[PBEsol] Zn2PS4 in #121: density of states within about 0.2 eV of the Fermi energy = 0.428 states/eV per atom
[SCAN+rVV10] Ta3Mo in Fm-3m: density of states within about 0.2 eV of the Fermi energy = 1.011 states/eV per atom, mean Fermi speed = 6.392 10⁵ m/s
[TASK] InAl3N3Sb in Pm: density of states within about 0.2 eV of the Fermi energy = 0.159 states/eV per atom
[HSE06] Sc3Pt2Mg in #123: density of states within about 0.2 eV of the Fermi energy = 0.446 states/eV per atom
[LAK] TiPtNiZn in #119, -2.25% [100] uniaxial strain (remark: doubtful: the average over energy may be far from the value at the Fermi level itself, and can even change the other way): density of states within about 0.2 eV of the Fermi energy = 0.366 states/eV per atom
[r²SCAN] MgPt5 in #65: density of states within about 0.2 eV of the Fermi energy = 0.747 states/eV per atom
[PBEsol] Sc2GaAl in Fm-3m: density of states within about 0.2 eV of the Fermi energy = 0.437 states/eV per atom, Voigt–Reuss–Hill shear modulus = 37.62 GPa, VRH Young's modulus = 97.87 GPa, elastic stiffness constant C11 = 94.93 GPa, elastic stiffness constant C12 = 75.35 GPa, elastic stiffness constant C44 = 84.15 GPa
[SCAN+rVV10] MgAg2Al2 in #12, at p = 4.5 GPa: density of states within about 0.2 eV of the Fermi energy = 0.241 states/eV per atom
[revTPSS] HfRhCuSi2 in #119: density of states within about 0.2 eV of the Fermi energy = 0.402 states/eV per atom
[r²SCAN] MoTi3C2Si2 in #25: density of states within about 0.2 eV of the Fermi energy = 0.522 states/eV per atom
[HSE03] Mo2CuAl in #123: density of states within about 0.2 eV of the Fermi energy = 0.372 states/eV per atom, mean Fermi speed = 7.061 10⁵ m/s
[r2SCAN+rVV10] W2MoGeC4 in #156, (11-20) in-plane biaxial strain of -1%: density of states within about 0.2 eV of the Fermi energy = 0.479 states/eV per atom, strain energy = 2.746 meV per atom, mean biaxial stress (tension positive) = -3.645 GPa
[r²SCAN] AuNiTe2 in R-3m, on the lattice of AgNiTe2: density of states within about 0.2 eV of the Fermi energy = 0.610 states/eV per atom, mean Fermi speed = 6.524 10⁵ m/s, intraband plasma frequency ωp (isotropic average) = 6.279 eV, in-plane Drude plasma frequency = 6.641 eV, unscreened plasma frequency along c = 5.485 eV, orientationally averaged ρλ figure of merit = 9.344 10⁻¹⁶ Ω m²
[PBEsol] Zn2Sn2Bi3As in C2: density of states within about 0.2 eV of the Fermi energy = 0.071 states/eV per atom
[BLYP] Mo2IrNiCu2Al2 in #115: density of states within about 0.2 eV of the Fermi energy = 0.942 states/eV per atom
[HSE12+SOC] BaIrNiAu in #160, using the BaIrNiCu cell parameters: density of states within about 0.2 eV of the Fermi energy = 0.264 states/eV per atom, mean Fermi speed = 7.162 10⁵ m/s
[r²SCAN] MgCu4In in #216: density of states within about 0.2 eV of the Fermi energy = 0.437 states/eV per atom
[PBEsol] TiNi2Cu in #119: density of states within about 0.2 eV of the Fermi energy = 0.363 states/eV per atom, mean Fermi speed = 4.220 10⁵ m/s, Voigt–Reuss–Hill shear modulus = 85.89 GPa, VRH Young's modulus = 225.0 GPa, elastic stiffness constant C11 = 268.9 GPa, elastic stiffness constant C12 = 183.9 GPa
[PBEsol] InGaPSb in #160, uniaxial strain ∥ [0001]: +3.6%, transverse dimensions constant: density of states within about 0.2 eV of the Fermi energy = 0.109 states/eV per atom, strain energy = 11.50 meV per atom, uniaxial stress (tension positive) = 3.610 GPa
[PBEsol] rutile vanadium(IV) oxide, (110) in-plane biaxial strain of +0.75%: density of states within about 0.2 eV of the Fermi energy = 0.507 states/eV per atom, spin polarization P close to the Fermi level = 87.81 %, largest on-site spin moment = 0.882 Bohr magnetons, strain energy = 2.057 meV per atom, mean biaxial stress (tension positive) = 4.451 GPa
[LDA] Hf3ZrN4 in #25: density of states within about 0.2 eV of the Fermi energy = 0.269 states/eV per atom
[HISS+SOC] CaAg5 in F-43m: density of states within about 0.2 eV of the Fermi energy = 0.345 states/eV per atom
[PBEsol] Ti4AgAl3 in Pmmm: density of states within about 0.2 eV of the Fermi energy = 0.988 states/eV per atom, Voigt–Reuss–Hill shear modulus = 57.10 GPa, VRH Young's modulus = 148.3 GPa, Poisson's ratio (Hill) = 0.299, longitudinal wave speed cL in a polycrystal = 6.336 km/s, isotropic aggregate VS = 3.392 km/s
[LDA (VWN)+SOC] YMoB4 in P6/mmm: density of states within about 0.2 eV of the Fermi energy = 0.301 states/eV per atom
[MS-PBEl] Pt4GaSn in P4/mmm (remark: doubtful): density of states within about 0.2 eV of the Fermi energy = 0.343 states/eV per atom
[LDA+SOC] MgScZr in I4mm: density of states within about 0.2 eV of the Fermi energy = 0.758 states/eV per atom, mean Fermi speed = 3.029 10⁵ m/s
[r²SCAN] Ga2PbTe4 in #12: density of states within about 0.2 eV of the Fermi energy = 0.112 states/eV per atom, Voigt–Reuss–Hill shear modulus = 11.85 GPa, VRH Young's modulus = 29.76 GPa, Poisson's ratio (Hill) = 0.256, longitudinal wave speed cL in a polycrystal = 2.493 km/s, isotropic aggregate VS = 1.429 km/s
[SCAN+rVV10] Ba2CdIn in Fm-3m, on the lattice of Ba2ZnIn: density of states within about 0.2 eV of the Fermi energy = 0.730 states/eV per atom, mean Fermi speed = 4.973 10⁵ m/s
[BEEF-vdW] CoNi3S4 in P-43m: density of states within about 0.2 eV of the Fermi energy = 0.789 states/eV per atom, spin polarization P close to the Fermi level = 27.69 %, largest on-site spin moment = 1.125 Bohr magnetons
[r2SCAN+SOC] Sc2Cu3Zn in #164, using the Sc2Ir3Zn cell parameters: density of states within about 0.2 eV of the Fermi energy = 0.580 states/eV per atom
[BEEF-vdW] Lu2NS in #160, using the Sc2NS cell parameters: density of states within about 0.2 eV of the Fermi energy = 0.366 states/eV per atom, mean Fermi speed = 4.437 10⁵ m/s
[mBEEF] MoAs2 in C2/m: density of states within about 0.2 eV of the Fermi energy = 0.278 states/eV per atom